Computed values

Task: estimate the rev-vdW-DF2 result for Ni(acac) adsorbed on Al-terminated NiAl(100) (acac: acetylacetonate).
Answer: shortest interfacial Ni–Al bond, adsorbate Ni to surface Al 2.33 angstrom, shortest adsorbate-surface Ni-Ni bond length 2.74 angstrom, shortest interfacial O–Al bond, adsorbate O to surface Al 1.76 angstrom, shortest interfacial C–Al bond, adsorbate C to surface Al 2.08 angstrom, length of the longest C-C bond within the adsorbed species 1.54 angstrom and intramolecular Ni–O bond length of the adsorbed species 2.12 angstrom